DFT results

Compound  System  Functional  Remark  Preferred charge state for a Fermi level at the valence band top of amorphous InGaZnO4 [e]  Stable charge state at the CBM of amorphous InGaZnO4 [e]
model 2 of the a-SiO2/a-InGaZnO4 interface with a nearby O vacancy and added S  in the amorphous InGaZnO4, 6.6 Å away from interface 1  r²SCAN  one site in one model; shallow levels aren't counted  2  0.00
V_Ga in the near-interface region of an amorphous Al2O3/amorphous InGaZnO4 heterostructure  in the amorphous InGaZnO4, 0.4 Å away from interface 1  HSE06  one site in one model; shallow levels aren't counted; the defect moves or rebonds away from this site; includes a wider rearrangement of the stack  3  -3